DFT results

* Eu3CeO4 (space group Amm2, no. 38), pressurized to 15 GPa: DFT-PBE net magnetic moment 2.85 μB/atom
* K2ClBr (space group R-3m), +0.8% biaxial strain in the (0001) plane: DFT-PBE volume 35.2 Å³/atom
* aluminum nitride (AlN), (10-10)-plane biaxial strain: +0.8%: DFT-HSE06 calculated band gap 5.48 eV; vs experiment: unstrained AlN (2H, P63mc): band gap = 6.2 eV (direct)
* InGaSSe (space group P3m1, no. 156): MACE-MPA-0+D3(BJ) (machine-learned potential) volume 26.0 Å³/atom
* GeSi7C7Sn (space group P3m1, no. 156): DFT-PBE density of states within about 0.4 eV of the Fermi level 0.137 states/eV per atom
* vanadium monoselenide (VSe) (space group P6_3/mmc, no. 194): DFT-PBEsol (remark: not the ground state) net magnetic moment 1.04 μB/atom
* cubic palladium diselenide: DFT-r2SCAN density of states within about 0.4 eV of the Fermi level 0.535 states/eV per atom
* Nb2S3Se, two-dimensional structure: DFT-PBEsol work function 5.95 eV